[r2SCAN meta-GGA] rhombohedral Li-Rh-Ga compound Li3Rh2Ga3 (R3m): elongation of the equilibrium shape = 1, flatness of the equilibrium shape = 1.15, share of the equilibrium shape on its main form of face = 50 %, mean surface energy of the equilibrium shape = 0.987 J/m², formation energy of a 5 nm particle = -0.454 eV per atom, sphericity of the equilibrium shape = 0.89
[r2SCAN meta-GGA] orthorhombic SnGe2O6 (Ibam) (remark: with most of the surface rearranged): elongation of the equilibrium shape = 1.39, flatness of the equilibrium shape = 2.29, share of the equilibrium shape on its main form of face = 73 %, mean surface energy of the equilibrium shape = 0.546 J/m², formation energy of a 5 nm particle = -1.541 eV per atom, sphericity of the equilibrium shape = 0.71
[r²SCAN+rVV10] orthorhombic hafnium copper germanide Hf3Cu2Ge3 (Cmcm): elongation of the equilibrium shape = 1.03, flatness of the equilibrium shape = 1.066, share of the equilibrium shape on its main form of face = 29 %, mean surface energy of the equilibrium shape = 1.88 J/m², formation energy of a 5 nm particle = -0.342 eV per atom, sphericity of the equilibrium shape = 0.94
[r²SCAN+rVV10] monoclinic In-Sn-Bi compound InSn3Bi (P2_1/m) (remark: with most of the surface rearranged): elongation of the equilibrium shape = 1.06, flatness of the equilibrium shape = 1.08, share of the equilibrium shape on its main form of face = 18 %, mean surface energy of the equilibrium shape = 0.491 J/m², formation energy of a 5 nm particle = 0.225 eV per atom, sphericity of the equilibrium shape = 0.96
[r²SCAN+U] tetragonal manganese oxide MnO2 (I4/m): elongation of the equilibrium shape = 1.635, flatness of the equilibrium shape = 1, share of the equilibrium shape on its main form of face = 38 %, mean surface energy of the equilibrium shape = 1.16 J/m², formation energy of a 5 nm particle = -1.720 eV per atom, sphericity of the equilibrium shape = 0.90
[r2SCAN meta-GGA] ZrGe2O6 (P-31m): elongation of the equilibrium shape = 1, flatness of the equilibrium shape = 1.09, share of the equilibrium shape on its main form of face = 69 %, mean surface energy of the equilibrium shape = 1.30 J/m², formation energy of a 5 nm particle = -2.326 eV per atom, sphericity of the equilibrium shape = 0.94
[r2SCAN meta-GGA] trigonal strontium bismuth oxide SrBi2O6 (P-31m): elongation of the equilibrium shape = 1, flatness of the equilibrium shape = 1.23, mean surface energy of the equilibrium shape = 0.78 J/m², formation energy of a 5 nm particle = -1.388 eV per atom, sphericity of the equilibrium shape = 0.92
[r²SCAN+D4] rhombohedral Bi4TeSe2 (R-3m): elongation of the equilibrium shape = 1, flatness of the equilibrium shape = 2.18, share of the equilibrium shape on its main form of face = 48 %, mean surface energy of the equilibrium shape = 0.33 J/m², formation energy of a 5 nm particle = -0.157 eV per atom, sphericity of the equilibrium shape = 0.82
[r²SCAN+rVV10] BaSr(O2)2 (Cmmm): elongation of the equilibrium shape = 1.05, flatness of the equilibrium shape = 1.36, share of the equilibrium shape on its main form of face = 41 %, mean surface energy of the equilibrium shape = 0.56 J/m², formation energy of a 5 nm particle = -2.051 eV per atom, sphericity of the equilibrium shape = 0.796
[r²SCAN+rVV10] orthorhombic cesium yttrium zinc telluride CsYZnTe3 (Cmcm): elongation of the equilibrium shape = 1.14, flatness of the equilibrium shape = 1.37, share of the equilibrium shape on its main form of face = 42 %, mean surface energy of the equilibrium shape = 0.37 J/m², formation energy of a 5 nm particle = -1.200 eV per atom, sphericity of the equilibrium shape = 0.88
[r²SCAN+rVV10] G-La2Si2O7 (P2_1/c): elongation of the equilibrium shape = 1.11, flatness of the equilibrium shape = 1.35, share of the equilibrium shape on its main form of face = 21 %, mean surface energy of the equilibrium shape = 1.249 J/m², formation energy of a 5 nm particle = -3.383 eV per atom, sphericity of the equilibrium shape = 0.92
[r2SCAN meta-GGA] hexagonal Hf-Cu-Pb compound Hf5CuPb3 (P6_3/mcm): elongation of the equilibrium shape = 1.13, flatness of the equilibrium shape = 1, share of the equilibrium shape on its main form of face = 51.5 %, mean surface energy of the equilibrium shape = 1.35 J/m², formation energy of a 5 nm particle = 0.054 eV per atom, sphericity of the equilibrium shape = 0.93